Relaxed structures from a DFT study of interstitial Pd in Al2SbAs (P-4m2)

They can include metastable forms and reference structures, such as a clean host or a free molecule. Learned potentials proposed many of the starting structures, and made any amorphous part.

A periodic cell (Al24As12PdSb12, charge +2), relaxed in r2SCAN+rVV10:
49
Lattice="-4.1789 -8.3578 -5.9181 4.1789 -8.3578 5.9181 -8.3578 4.1789 5.9181" pbc="T T T"
Al -4.154 -6.238 -4.125
As -2.054 -10.437 -2.858
As -6.312 -6.228 -2.916
As -2.066 -6.231 -2.761
Al -2.041 -12.586 -1.584
Al -6.271 -8.333 -1.585
Al -6.282 -4.099 -1.601
Al -2.07 -8.37 -1.49
Al -2.101 -4.11 -1.47
Sb -8.45 -4.099 -0.054
Sb -4.143 -12.539 -0.022
Sb -8.387 -8.292 -0.035
Sb -4.198 -8.317 0.016
Sb -12.443 -4.117 0.031
Sb -4.236 -4.15 0.05
Sb 0.018 -4.125 0.074
Al -4.14 -10.439 1.528
Al -0.004 -6.254 1.649
Al -8.427 -6.218 1.607
Al -4.184 -6.25 1.614
Al -4.17 -2.053 1.609
Al 0.098 -10.438 1.676
Al -8.383 -2.052 1.736
Al 0.057 -2.048 1.707
As -6.282 -10.453 2.789
As -2.063 -10.44 2.903
As -6.312 -6.216 2.904
As -2.104 -6.272 2.981
As -6.259 -2.055 2.976
As -2.083 -2.051 2.969
As 2.138 -10.413 3.068
Al -6.3 -8.361 4.147
Al -6.303 -12.53 4.156
Al -2.071 -8.39 4.296
Al -6.284 -4.161 4.301
Al -2.052 -4.167 4.299
Al -6.311 0.033 4.315
Al 2.122 -8.276 4.362
Sb -4.256 -8.381 5.839
Sb -8.267 -8.383 5.94
Sb 0.004 -8.347 5.918
Sb -4.172 -4.21 5.856
Pd -6.264 -10.418 5.997
Sb -8.311 -4.178 5.967
Al -4.222 -2.083 7.428
Al -4.241 -6.274 7.513
Al -0.006 -6.255 7.494
As -2.122 -6.296 8.806
As -6.24 -2.083 8.861

A periodic cell (Al24As12PdSb12, charge +4), relaxed in r2SCAN+rVV10:
49
Lattice="-4.1789 -8.3578 -5.9181 4.1789 -8.3578 5.9181 -8.3578 4.1789 5.9181" pbc="T T T"
As -2.067 -10.49 -2.895
As -6.302 -6.253 -2.901
Al -2.102 -12.607 -1.585
Al -6.273 -8.355 -1.572
Al -2.1 -8.408 -1.584
Al -6.271 -4.105 -1.637
Al -2.105 -4.135 -1.613
Sb -4.184 -12.54 0.02
Sb -8.354 -8.356 0.019
Sb -4.177 -8.345 0.005
Sb -12.481 -4.186 -0.006
Sb -4.191 -4.151 -0.029
Sb -0.01 -4.167 0.006
Sb -8.398 -4.127 -0.04
Al -4.164 -10.421 1.603
Al 0.071 -10.434 1.613
Al -8.42 -6.254 1.615
Al -0.046 -6.28 1.619
Al -4.175 -6.242 1.581
Al -4.115 -2.072 1.601
Al -0.046 -14.652 1.719
Al -8.27 -2.067 1.68
Al 0.052 -2.116 1.678
As -2.051 -10.445 2.89
As 2.049 -6.279 2.949
As -6.291 -6.206 2.868
As -6.286 -10.464 2.956
As -2.122 -6.269 2.964
As -10.395 -2.093 2.977
As -6.181 -2.078 2.959
As -2.056 -2.056 2.964
Al -6.285 -12.634 4.214
Al -6.313 -8.278 4.196
Al -2.089 -8.401 4.277
Al 2.093 -8.322 4.329
Al -6.262 -4.179 4.291
Al -2.08 -4.18 4.296
Al -6.277 -0.03 4.341
Sb -4.242 -8.357 5.839
Pd -6.263 -10.449 5.943
Sb -8.315 -8.406 5.926
Sb -0.01 -8.333 5.887
Sb -8.329 -4.168 5.892
Sb -4.163 -4.199 5.908
Al -4.21 -6.287 7.534
Al 0 -6.278 7.533
Al -4.246 -2.113 7.537
As -2.094 -6.355 8.839
As -6.242 -6.236 8.91

A periodic cell (Al24As12PdSb12), relaxed in r2SCAN+rVV10 with forces of up to 0.12 eV/Å left:
49
Lattice="-4.1789 -8.3578 -5.9181 4.1789 -8.3578 5.9181 -8.3578 4.1789 5.9181" pbc="T T T"
As -6.298 -6.269 -2.934
As -2.091 -6.23 -2.893
Al -2.101 -12.5 -1.626
Al -6.265 -8.368 -1.591
Al -2.093 -8.338 -1.599
Al -6.234 -4.137 -1.649
Al -2.099 -4.106 -1.608
Sb -0.03 -12.557 -0.004
Sb -8.347 -8.371 0.013
Sb -4.175 -8.359 0.004
Sb -8.244 -4.245 0.025
Sb -4.178 -4.182 0.001
Al -0.08 -14.642 1.605
Al -4.192 -10.454 1.579
Al -0.014 -10.456 1.567
Al -8.328 -6.308 1.636
Al -4.191 -6.275 1.602
Al -0.021 -6.273 1.567
Al -8.281 -2.095 1.64
Al -4.164 -2.094 1.59
Al -0.004 -2.115 1.599
As -6.264 -10.478 2.943
As -2.096 -10.418 2.932
As -2.091 -6.26 2.949
As -10.449 -6.232 2.941
As -6.25 -6.33 3.006
As -6.218 -2.112 3
As -2.085 -2.095 2.966
Al 2.032 -8.298 4.244
Al -6.256 -12.546 4.34
Al -2.09 -8.34 4.312
Al -6.253 -4.22 4.328
Al -2.09 -4.181 4.318
Al -6.255 -0.008 4.335
Al -6.253 -8.437 4.37
Sb -0.002 -8.356 5.914
Sb 4.069 -8.426 5.889
Sb -8.355 -4.188 5.906
Sb -4.168 -4.198 5.928
Sb 0.005 -4.187 5.912
Sb -8.364 -0.007 5.904
Sb -4.144 -8.371 5.951
Pd -6.274 -11.152 6.461
Al -4.168 -6.272 7.531
Al -0.014 -6.271 7.514
Al -4.174 -2.104 7.505
As -6.286 -6.231 8.847
As -6.283 -2.039 8.833
As -2.082 -6.277 8.904

A periodic cell (Al24As12PdSb12, charge +1, atomic moments summing to 0.6 μB), relaxed in r2SCAN+rVV10:
49
Lattice="-4.1789 -8.3578 -5.9181 4.1789 -8.3578 5.9181 -8.3578 4.1789 5.9181" pbc="T T T"
As -2.066 -10.434 -2.89
As -6.292 -6.234 -2.929
As -2.065 -6.236 -2.81
Al -2.057 -12.565 -1.593
Al -6.27 -8.333 -1.591
Al -6.277 -4.121 -1.602
Al -2.071 -8.362 -1.523
Al -2.094 -4.124 -1.502
Sb -4.155 -12.534 -0.016
Sb -8.377 -8.304 -0.023
Sb -4.19 -8.326 0.012
Sb -4.219 -4.152 0.038
Sb -12.499 -4.142 0.034
Sb -8.404 -4.123 -0.018
Sb 0.018 -4.138 0.057
Al -4.152 -10.437 1.55
Al -4.183 -6.251 1.611
Al 0 -6.253 1.63
Al -8.402 -6.232 1.605
Al -4.18 -2.058 1.612
Al 0.025 -14.603 1.729
Al 0.064 -10.435 1.65
Al 0.036 -2.06 1.671
Al -8.373 -2.048 1.682
As -6.28 -10.446 2.834
As -2.074 -10.434 2.927
As -6.296 -6.242 2.932
As 2.122 -10.423 3.03
As -2.095 -6.259 2.971
As -6.267 -2.061 2.978
As -2.088 -2.058 2.969
Al -6.296 -12.508 4.23
Al -6.281 -8.368 4.22
Al -2.075 -8.366 4.301
Al 2.104 -8.305 4.345
Al -6.281 -4.168 4.305
Al -2.069 -4.162 4.307
Al -6.296 0.034 4.318
Sb -8.31 -8.362 5.942
Sb -4.208 -8.349 5.881
Sb 0 -8.342 5.922
Sb -4.177 -4.19 5.878
Pd -6.269 -10.422 5.988
Sb -8.323 -4.174 5.959
Al -4.211 -2.075 7.445
Al -4.214 -6.254 7.516
Al -0.004 -6.25 7.507
As -2.109 -6.264 8.844
As -6.246 -2.083 8.867

A periodic cell (Al24As12PdSb12), relaxed in r2SCAN+rVV10 with forces of up to 0.13 eV/Å left:
49
Lattice="-4.1789 -8.3578 -5.9181 4.1789 -8.3578 5.9181 -8.3578 4.1789 5.9181" pbc="T T T"
As -2.091 -10.463 -2.944
As -6.266 -6.278 -2.939
Al -2.049 -12.57 -1.602
Al -6.28 -8.368 -1.591
Al -2.085 -8.378 -1.594
Al -6.269 -4.19 -1.583
Al -2.096 -4.196 -1.592
Sb -4.141 -12.555 -0.008
Sb -4.179 -8.335 -0.004
Sb -8.357 -4.222 0.018
Sb -4.179 -4.187 0.016
Sb 0.001 -12.4 0.183
Al -4.075 -10.436 1.541
Al 0.013 -14.574 1.648
Al -8.366 -6.311 1.613
Al -4.21 -6.267 1.619
Al -0.092 -6.18 1.555
Al -8.355 -2.126 1.601
Al -4.183 -2.094 1.605
Al 0.003 -2.018 1.607
Al 0.022 -10.281 1.692
As -6.16 -10.56 2.874
As 1.992 -6.362 2.893
As -2.071 -10.433 3.004
As -6.29 -6.297 2.981
As -2.119 -6.263 2.977
As -10.423 -2.111 2.986
As -6.268 -2.12 2.964
As -2.089 -2.09 2.962
Pd -8.334 -9.862 3.994
Al -6.24 -12.582 4.298
Al -6.301 -8.397 4.324
Al 2.08 -8.371 4.329
Al -6.265 -4.204 4.319
Al -2.074 -4.174 4.33
Al -6.26 -0.03 4.309
Al -2.106 -8.345 4.353
Sb -8.338 -12.449 5.908
Sb -4.209 -8.402 5.923
Sb -0.003 -8.362 5.937
Sb -4.172 -4.231 5.909
Sb -8.354 -4.11 5.919
Sb -4.183 -0.029 5.919
Sb -8.353 0.088 5.905
Al -4.175 -6.31 7.511
Al 0.011 -6.272 7.524
Al -4.18 -2.138 7.471
As -6.238 -6.283 8.907
As -2.085 -6.312 8.868

A periodic cell (Al24As12PdSb12), relaxed in r2SCAN+rVV10 with forces of up to 0.25 eV/Å left:
49
Lattice="-4.1789 -8.3578 -5.9181 4.1789 -8.3578 5.9181 -8.3578 4.1789 5.9181" pbc="T T T"
As -6.257 -6.283 -2.96
As -2.106 -6.293 -2.942
Pd -4.172 -10.025 -1.857
Al -2.05 -12.554 -1.623
Al -6.206 -8.406 -1.628
Al -2.113 -8.406 -1.604
Al -6.259 -4.19 -1.616
Al -2.065 -4.194 -1.598
Sb -4.155 -12.471 -0.01
Sb -8.307 -8.374 -0.034
Sb -0.017 -8.376 -0.001
Sb -8.344 -4.157 -0.02
Sb -4.173 -4.121 -0.023
Sb -4.16 -8.228 0.147
Al -8.232 -6.262 1.515
Al -4.295 -2.015 1.525
Al 0.004 -14.642 1.592
Al 0.021 -10.458 1.591
Al -4.16 -10.392 1.626
Al 0.018 -6.285 1.585
Al -8.39 -2.089 1.604
Al 0.011 -2.107 1.571
Al -4.146 -6.114 1.666
As -10.307 -6.346 2.872
As -2.206 -2.158 2.859
As -2.058 -10.453 2.966
As -6.262 -10.447 2.966
As -2.053 -6.26 2.974
As -6.234 -6.244 2.986
As -6.304 -2.076 2.966
Al -6.267 -12.536 4.317
Al -6.26 -8.358 4.322
Al -2.092 -8.357 4.31
Al 2.112 -8.375 4.31
Al -6.275 -4.158 4.343
Al -2.092 -4.164 4.312
Al -6.249 0.015 4.322
Sb -8.343 -8.373 5.926
Sb -4.173 -8.363 5.919
Sb 0.005 -8.281 5.885
Sb -4.171 -4.174 5.926
Sb -8.335 -0.018 5.917
Sb -8.346 4.166 5.915
Al -4.172 -6.269 7.505
Al 0.011 -6.223 7.517
Al -4.166 -2.081 7.509
As -6.251 -6.288 8.878
As -2.081 -6.259 8.869
As -6.252 -2.114 8.869

A periodic cell (Al24As12PdSb12, charge +2, atomic moments summing to 1.2 μB), relaxed in r2SCAN+rVV10 with forces of up to 0.11 eV/Å left:
49
Lattice="-4.1789 -8.3578 -5.9181 4.1789 -8.3578 5.9181 -8.3578 4.1789 5.9181" pbc="T T T"
As -2.082 -10.458 -2.925
As -6.306 -6.248 -2.913
Al -2.109 -12.555 -1.587
Al -6.271 -8.351 -1.577
Al -2.098 -8.382 -1.589
Al -6.254 -4.121 -1.618
Al -2.105 -4.128 -1.601
Sb -4.181 -12.508 0.029
Sb 0.004 -12.528 0.019
Sb -8.352 -8.337 0.024
Sb -4.181 -8.328 0.01
Sb -12.524 -4.178 0.003
Sb -4.187 -4.161 0.003
Sb -0.008 -4.155 0.001
Sb -8.357 -4.149 -0.004
Al -4.152 -10.417 1.608
Al 0.039 -10.406 1.619
Al -0.025 -6.25 1.608
Al -8.385 -6.25 1.626
Al -4.17 -6.244 1.595
Al -4.146 -2.069 1.588
Al -0.06 -14.624 1.669
Al -8.283 -2.059 1.653
Al 0.018 -2.095 1.651
As -2.063 -10.418 2.941
As -6.271 -6.211 2.931
As -6.269 -10.415 2.983
As 2.099 -10.404 2.989
As 2.064 -6.252 2.961
As -2.1 -6.245 2.974
As -10.429 -2.075 2.962
As -6.209 -2.065 2.98
As -2.081 -2.063 2.97
Al -6.27 -12.575 4.278
Al -2.071 -8.351 4.304
Al -6.282 -8.273 4.283
Al 2.071 -8.31 4.33
Al -6.26 -4.155 4.324
Al -2.078 -4.158 4.321
Al -6.266 0.01 4.341
Sb -4.186 -8.321 5.901
Sb -0.004 -8.335 5.929
Sb -8.35 -4.153 5.907
Sb -4.165 -4.165 5.928
Pd -6.265 -10.428 5.987
Al -4.197 -6.24 7.549
Al -0.004 -6.249 7.511
Al -4.217 -2.077 7.543
As -2.088 -6.289 8.864

A periodic cell (Al24As12PdSb12, charge +1, atomic moments summing to 0.6 μB), relaxed in r2SCAN+rVV10 with forces of up to 0.18 eV/Å left:
49
Lattice="-4.1789 -8.3578 -5.9181 4.1789 -8.3578 5.9181 -8.3578 4.1789 5.9181" pbc="T T T"
Sb -4.221 -8.348 -5.867
As -6.328 -6.223 -2.976
As -2.101 -10.455 -2.944
As -2.127 -6.276 -2.913
Al -6.312 -8.316 -1.685
Al -2.117 -12.517 -1.574
Al -2.113 -8.381 -1.578
Al -6.309 -4.165 -1.576
Al -2.102 -4.181 -1.569
Sb -8.34 -8.361 0.048
Sb -4.246 -8.362 -0.004
Sb -0.028 -8.363 0.03
Sb -4.209 -4.198 0.002
Sb -0.012 -4.186 0.031
Sb -0.058 -12.522 0.064
Sb -8.341 -4.201 0.089
Al -0.027 -14.621 1.63
Al -0.036 -10.433 1.642
Al -4.244 -6.271 1.625
Al -0.006 -6.274 1.613
Al -4.243 -2.091 1.575
Al -0.003 -2.092 1.601
Al -4.267 -10.434 1.692
Al -8.317 -6.276 1.694
Al -8.385 -2.096 1.665
As -2.127 -6.311 2.933
As -2.134 -2.106 2.889
As -2.138 -10.436 2.989
As 2.056 -10.436 3.005
As 2.072 -6.263 3.004
As -6.278 -2.103 2.998
As -6.256 -6.275 3.069
As -6.273 -10.448 3.162
Al -2.144 -4.228 4.244
Al -2.144 -8.357 4.348
Al 2.061 -8.348 4.361
Al -6.274 -4.155 4.386
Al -6.275 -0.042 4.369
Al -6.27 -12.565 4.458
Al -6.287 -8.332 4.461
Pd -2.124 -2.067 5.758
Sb -0.047 -8.33 5.928
Sb -0.073 -4.153 5.918
Sb -4.181 -8.342 6.013
Sb -4.157 -4.191 5.985
Al -0.084 -6.251 7.544
Al -4.173 -6.274 7.632
Al -4.125 -2.09 7.646
As -2.092 -6.268 8.987

A periodic cell (Al24As12PdSb12), relaxed in r2SCAN+rVV10 with forces of up to 0.10 eV/Å left:
49
Lattice="-4.1789 -8.3578 -5.9181 4.1789 -8.3578 5.9181 -8.3578 4.1789 5.9181" pbc="T T T"
Sb -4.156 -8.188 -5.764
As -6.235 -6.211 -2.943
Al -2.073 -12.516 -1.632
Al -6.256 -8.326 -1.611
Al -2.088 -8.334 -1.621
Al -6.268 -4.123 -1.592
Al -2.089 -4.148 -1.619
Sb -4.163 -12.467 -0.036
Sb -8.342 -8.352 -0.005
Sb -4.169 -8.324 -0.009
Sb -8.369 -4.173 -0.016
Sb -4.166 -4.14 -0.005
Al -0.088 -10.328 1.519
Al -4.202 -10.405 1.595
Al -8.339 -6.256 1.576
Al -4.172 -6.231 1.58
Al 0.015 -6.166 1.575
Al -8.34 -2.08 1.572
Al -4.159 -2.05 1.582
Al 0.022 -1.997 1.62
Al 0.036 -14.423 1.658
As 1.999 -10.498 2.856
As -2.108 -10.401 2.948
As -6.255 -6.256 2.942
As -2.074 -6.226 2.932
As -6.251 -2.087 2.93
As -6.276 -10.437 2.964
As -10.412 -6.248 2.955
As -10.406 -2.061 2.963
As -2.078 -2.057 2.954
Al -6.278 -12.545 4.297
Al 2.147 -8.351 4.286
Al -6.243 -8.339 4.297
Al -2.055 -8.31 4.298
Al -6.247 -4.164 4.285
Al -2.087 -4.147 4.297
Al -6.225 0.002 4.275
Sb -4.148 -8.362 5.885
Sb -8.342 -8.255 5.882
Sb 0.054 -8.338 5.881
Sb -4.167 -4.164 5.892
Sb -8.343 -4.057 5.873
Sb -8.329 0.123 5.882
Al -4.161 -6.268 7.448
Al 0.125 -6.215 7.423
Al -4.168 -2.089 7.501
As -1.958 -6.331 8.768
As -6.257 -2.068 8.858
Pd -4.158 -5.656 9.888

A periodic cell (Al24As12PdSb12), relaxed in r2SCAN+rVV10 with forces of up to 0.12 eV/Å left:
49
Lattice="-4.1789 -8.3578 -5.9181 4.1789 -8.3578 5.9181 -8.3578 4.1789 5.9181" pbc="T T T"
As -6.312 -6.271 -2.974
As -2.12 -6.263 -2.944
Al -2.052 -12.581 -1.588
Al -6.319 -8.361 -1.624
Al -2.097 -8.335 -1.57
Al -6.307 -4.184 -1.621
Al -2.125 -4.183 -1.581
Sb -0.002 -12.467 0.023
Sb -4.226 -8.378 -0.04
Sb -8.379 -4.168 -0.005
Sb -4.228 -4.208 -0.009
Sb -0.027 -4.093 0.016
Sb -0.026 -8.244 0.057
Al -0.004 -1.91 1.526
Al -0.028 -14.555 1.615
Al -4.202 -10.45 1.557
Al -0.02 -10.372 1.601
Al -8.369 -6.264 1.577
Al -4.256 -6.306 1.569
Al -8.402 -2.087 1.601
Al -4.251 -2.106 1.559
Al -0.036 -6.149 1.701
As -2.122 -10.465 2.934
As -6.27 -10.437 2.944
As -2.174 -2.052 2.911
As 2.074 -10.465 2.964
As -6.309 -6.261 2.969
As -2.199 -6.331 2.953
As -10.424 -6.215 2.962
As -6.314 -2.087 2.962
Pd -0.023 -3.763 3.153
Al -6.265 -12.523 4.294
Al -6.291 -8.353 4.316
Al -2.152 -8.399 4.303
Al 2.07 -8.39 4.313
Al -6.324 -4.166 4.334
Al -2.189 -4.229 4.288
Al -6.296 -0.006 4.333
Sb -8.363 -12.406 5.872
Sb -4.213 -8.366 5.925
Sb -0.042 -8.383 5.877
Sb -4.223 -4.18 5.919
Sb -0.043 -4.215 5.933
Sb -4.205 -0.004 5.921
Al -4.201 -6.273 7.51
Al -0.039 -6.32 7.491
Al -4.177 -2.098 7.503
As -2.116 -6.273 8.881
As -6.234 -2.136 8.889

A periodic cell (Al24As12PdSb12), relaxed in r2SCAN+rVV10:
49
Lattice="-4.1789 -8.3578 -5.9181 4.1789 -8.3578 5.9181 -8.3578 4.1789 5.9181" pbc="T T T"
As -2.083 -10.434 -2.931
As -6.277 -6.241 -2.94
As -2.071 -6.244 -2.878
Al -2.08 -12.541 -1.601
Al -2.077 -8.354 -1.566
Al -6.271 -8.334 -1.594
Al -6.271 -4.141 -1.6
Al -2.088 -4.143 -1.552
Sb -4.17 -12.527 -0.002
Sb 0.002 -12.527 0.019
Sb 0.015 -8.355 0.024
Sb -8.365 -8.313 -0.005
Sb -4.181 -8.33 0.006
Sb -4.195 -4.156 0.022
Sb 0.014 -4.16 0.027
Sb -8.354 -4.146 0.014
Sb -0.021 0.004 0.025
Al -4.161 -10.431 1.574
Al 0.022 -10.439 1.621
Al 0.002 -6.256 1.602
Al -8.371 -6.242 1.61
Al -4.185 -6.25 1.609
Al -4.184 -2.066 1.608
Al 0.01 -2.079 1.628
Al -8.35 -2.048 1.633
Al 0.009 -14.62 1.65
As -6.275 -10.436 2.882
As -2.086 -10.422 2.955
As 2.099 -10.431 2.987
As -6.275 -6.267 2.967
As -2.086 -6.245 2.961
As -6.261 -2.067 2.985
As -2.09 -2.067 2.97
Al -6.287 -12.482 4.311
Al -6.253 -8.378 4.306
Al -2.077 -8.335 4.311
Al 2.083 -8.333 4.326
Al -6.272 -4.174 4.317
Al -2.087 -4.158 4.322
Al -6.275 0.038 4.318
Sb -4.149 -8.317 5.928
Sb -0.001 -8.336 5.929
Sb -4.182 -4.164 5.911
Pd -6.274 -10.422 5.988
Al -4.184 -6.233 7.529
Al -0.006 -6.246 7.523
Al -4.2 -2.061 7.476
As -2.094 -6.23 8.886
As -6.262 -2.08 8.872

A periodic cell (Al24As12PdSb12, charge +1, atomic moments summing to 0.6 μB), relaxed in r2SCAN+rVV10 with forces of up to 0.12 eV/Å left:
49
Lattice="-4.1789 -8.3578 -5.9181 4.1789 -8.3578 5.9181 -8.3578 4.1789 5.9181" pbc="T T T"
As -2.069 -10.482 -2.911
As -6.327 -6.268 -2.91
As -2.072 -6.277 -2.847
Al -2.062 -12.611 -1.611
Al -6.274 -8.377 -1.588
Al -2.076 -8.405 -1.556
Al -6.288 -4.145 -1.596
Al -2.109 -4.169 -1.529
Sb -4.182 -8.355 -0.002
Sb -12.515 -4.173 0.024
Sb -8.399 -4.157 0.006
Sb -4.221 -4.187 0.033
Sb 0.003 -4.18 0.036
Al -4.146 -10.471 1.532
Al 0.053 -10.478 1.634
Al -8.382 -6.274 1.616
Al -4.186 -6.287 1.609
Al -0.004 -6.293 1.609
Al -4.171 -2.091 1.604
Al 0.034 -2.097 1.648
Al -0.033 -14.643 1.739
Al -8.321 -2.086 1.705
As -6.266 -10.483 2.825
As -2.078 -10.465 2.923
As 2.11 -10.462 3.015
As -6.283 -6.299 2.952
As -2.092 -6.295 2.96
As -6.233 -2.102 3.006
As -2.081 -2.094 2.961
Al -6.268 -8.439 4.243
Al -6.289 -12.512 4.252
Al -2.081 -8.395 4.296
Al 2.091 -8.345 4.332
Al -6.268 -4.221 4.318
Al -2.068 -4.199 4.298
Al -6.286 0.004 4.33
Sb -8.322 -8.411 5.933
Sb -4.195 -8.397 5.902
Sb -0.006 -8.371 5.919
Sb -8.336 -4.216 5.938
Sb -4.164 -4.239 5.886
Sb 0.025 -4.215 5.891
Sb -4.191 0.01 5.909
Pd -6.29 -10.466 6.127
Al -4.202 -2.122 7.447
Al -4.204 -6.297 7.53
Al -0.026 -6.281 7.508
As -2.109 -6.284 8.871
As -6.251 -2.127 8.851

A periodic cell (Al48As24PdSb24, charge +2), relaxed in r2SCAN+rVV10 with forces of up to 0.12 eV/Å left:
97
Lattice="0 8.3578 11.8363 8.3578 -12.5367 0 8.3578 12.5367 0" pbc="T T T"
Sb 8.352 -0.002 0
Sb 12.543 -0.008 0.003
Pd 2.102 2.098 0.054
Al 8.398 -6.275 1.619
Al 4.138 -2.079 1.621
Al 8.357 -2.106 1.586
Al 12.539 -2.111 1.589
Al 8.37 2.098 1.589
Al 12.527 2.098 1.59
Al 4.141 6.261 1.621
Al 8.364 6.288 1.575
Al 12.535 6.292 1.579
Al 8.402 10.458 1.621
Al 8.365 -10.437 1.722
Al 4.17 2.099 1.721
As 6.275 -6.284 2.923
As 6.255 -2.073 2.928
As 10.446 -2.078 2.943
As 6.265 6.251 2.922
As 10.449 6.262 2.941
As 6.283 10.463 2.928
As 10.447 -6.278 3.001
As 6.288 2.099 2.969
As 10.447 2.105 2.955
As 14.605 2.101 2.971
As 10.449 10.452 3.004
As 2.088 2.094 3.103
Al 6.255 -4.182 4.275
Al 10.453 -4.157 4.312
Al 6.26 -0.003 4.314
Al 10.449 0.011 4.301
Al 14.631 -0.004 4.314
Al 6.271 4.195 4.328
Al 10.447 4.19 4.322
Al 14.62 4.196 4.329
Al 10.45 8.332 4.323
Al 6.279 8.353 4.274
Al 2.091 -0.028 4.402
Al 2.09 4.21 4.412
Sb 8.343 -4.195 5.864
Sb 4.202 0 5.938
Sb 8.356 0.028 5.877
Sb 12.54 0.025 5.883
Sb 4.206 4.176 5.949
Sb 8.358 4.198 5.915
Sb 12.535 4.197 5.919
Sb 16.688 4.177 5.944
Sb 4.2 8.343 5.873
Sb 8.35 8.342 5.892
Sb 12.546 8.344 5.897
Sb 8.336 12.537 5.933
Al 8.328 -2.088 7.412
Al 4.212 10.449 7.42
Al 8.331 -6.254 7.499
Al 4.192 2.082 7.533
Al 8.345 2.1 7.486
Al 12.552 2.098 7.489
Al 4.204 6.283 7.503
Al 8.353 6.28 7.518
Al 12.542 6.282 7.52
Al 8.371 10.43 7.484
Al 12.531 10.431 7.49
Al 8.348 14.62 7.528
As 10.445 -2.089 8.717
As 6.278 -2.091 8.822
As 10.447 2.116 8.827
As 2.086 6.255 8.826
As 6.268 10.443 8.819
As 6.287 2.085 8.892
As 6.266 6.286 8.897
As 10.447 6.271 8.871
As 14.63 6.287 8.898
As 10.449 10.441 8.854
As 6.253 14.62 8.892
As 10.446 14.629 8.869
Al 10.449 -0.002 10.089
Al 2.089 8.365 10.097
Al 6.272 -0.039 10.202
Al 2.091 4.182 10.221
Al 6.272 4.184 10.244
Al 10.445 4.182 10.225
Al 14.625 4.182 10.243
Al 6.271 8.404 10.213
Al 10.448 8.361 10.22
Al 14.624 8.404 10.214
Al 6.271 12.495 10.197
Al 10.452 12.531 10.21
Sb 8.408 -0.035 11.821
Sb 12.531 4.149 11.823
Sb 4.174 4.215 11.82
Sb 8.364 4.152 11.827
Sb 0.048 8.403 11.831
Sb 4.131 8.401 11.826
Sb 4.136 12.504 11.816
Sb 8.352 12.545 11.82
Sb 12.55 12.548 11.827
Sb 8.366 16.752 11.82

A periodic cell (Al48As24PdSb24), relaxed in r2SCAN+rVV10:
97
Lattice="0 8.3578 11.8363 8.3578 -12.5367 0 8.3578 12.5367 0" pbc="T T T"
Sb 8.336 -8.361 0.013
Sb 4.187 -4.201 0.013
Sb 8.359 -4.184 0.007
Sb 12.541 -4.18 0.005
Sb 4.288 -0.07 0.009
Sb 16.612 -0.076 0.008
Sb 8.359 -0.009 0.004
Sb 12.542 -0.008 -0.001
Sb 4.202 4.174 0.01
Sb 8.361 4.166 0.006
Sb 12.538 4.161 0.002
Sb 8.356 8.334 0.011
Pd 2.089 1.427 0.529
Al 8.291 -10.453 1.627
Al 8.352 -6.269 1.602
Al 4.196 -2.125 1.625
Al 8.36 -2.097 1.603
Al 12.542 -2.093 1.602
Al 4.251 2.086 1.631
Al 8.366 2.079 1.6
Al 12.534 2.077 1.599
Al 8.36 6.249 1.606
Al 12.541 6.247 1.602
Al 4.19 6.267 1.599
Al 8.347 10.408 1.625
As 6.267 -6.281 2.972
As 10.451 -6.248 2.95
As 6.282 -2.112 2.984
As 10.451 -2.085 2.964
As 2.093 2.104 3.05
As 6.303 2.079 3
As 10.45 2.087 2.962
As 14.597 2.079 2.999
As 6.272 6.255 2.971
As 10.451 6.265 2.965
As 6.26 10.424 2.984
As 10.45 10.452 2.962
Al 6.277 -4.199 4.342
Al 10.449 -4.172 4.329
Al 2.092 -0.009 4.345
Al 6.275 -0.021 4.342
Al 10.45 0.001 4.327
Al 14.626 -0.021 4.341
Al 2.09 4.23 4.332
Al 6.273 4.177 4.348
Al 10.449 4.175 4.325
Al 14.628 4.177 4.348
Al 6.267 8.337 4.342
Al 10.447 8.358 4.324
Sb 8.366 -4.192 5.932
Sb 4.184 -0.008 5.929
Sb 8.366 -0.002 5.927
Sb 12.535 0 5.925
Sb 0.008 4.186 5.935
Sb 4.176 4.184 5.93
Sb 8.369 4.167 5.931
Sb 12.531 4.168 5.927
Sb 4.177 8.34 5.928
Sb 12.536 8.346 5.92
Sb 8.364 8.352 5.926
Sb 8.36 12.531 5.93
Al 8.365 -6.269 7.542
Al 8.366 -2.094 7.508
Al 4.177 2.089 7.517
Al 8.37 2.081 7.531
Al 12.532 2.082 7.53
Al 4.178 6.264 7.539
Al 8.372 6.259 7.518
Al 12.529 6.257 7.516
Al 4.179 10.441 7.504
Al 8.368 10.444 7.518
Al 12.533 10.439 7.514
Al 8.366 14.626 7.519
As 6.269 -2.07 8.863
As 10.452 -2.105 8.859
As 6.267 2.098 8.876
As 10.451 2.062 8.907
As 2.094 6.265 8.913
As 6.282 6.266 8.876
As 10.451 6.257 8.89
As 14.616 6.266 8.876
As 10.451 10.436 8.889
As 6.27 10.466 8.863
As 6.274 14.633 8.877
As 10.451 14.621 8.888
Al 6.263 0.012 10.238
Al 6.272 4.181 10.248
Al 14.627 4.181 10.247
Al 6.309 8.376 10.195
Al 14.591 8.377 10.193
Al 6.278 12.547 10.24
Al 10.448 12.528 10.247
Al 10.447 -0.047 10.272
Al 2.092 4.169 10.262
Al 10.449 4.163 10.25
Al 10.448 8.345 10.253
Al 2.092 8.36 10.265
